First-principles data

formula & space group & theory & distance to the next valence band [eV] \\
\hline
CaLa$_2$Se$_4$ & Cmcm & r2SCAN+rVV10 & 0.20 \\
C$_{12}$H$_{20}$N$_2$O & P2$_1$ & r2SCAN+rVV10 & 0.02 \\
Li2ThSnS4 & P2/m & r2SCAN meta-GGA & 1.44 \\
Na2ZnGeS4 & No. 82 & r2SCAN meta-GGA & 0.39 \\
K$_2$NaI$_3$ & Immm & r2SCAN+rVV10 & 0.00 \\
(NH4)3Al2(PO4)3 & C2/c & r2SCAN meta-GGA & 0.00 \\
BeSnAsP & I2$_1$2$_1$2$_1$ & r2SCAN meta-GGA & 0.08 \\
KNaIn$_2$Br$_8$ & I-4m2 & r2SCAN+rVV10 & 0.00 \\